Simulation summary

HSE06 run on orthorhombic Si3NbO8 (#65) finished: mean density of states in a window of roughly ±0.4 eV centred on E_F = 0.087 states/eV per atom
GGA-PBEsol run on tetragonal Sc2AuIn8 (#123) finished: mean density of states in a window of roughly ±0.4 eV centred on E_F = 0.437 states/eV per atom
rVV10 run on monoclinic Hf2Zr2Se7Te (#8), +2% strain along [001], no Poisson relaxation finished: mean density of states in a window of roughly ±0.4 eV centred on E_F = 0.188 states/eV per atom, ΔE vs. the undeformed cell = 3.270 meV per atom, uniaxial tensile stress (negative in compression) = 1.948 GPa
GFN1-xTB (tight binding) run on rhombohedral SnGe3Si10 (#160), (0001) plane strained biaxially by -2% finished: mean density of states in a window of roughly ±0.4 eV centred on E_F = 0.122 states/eV per atom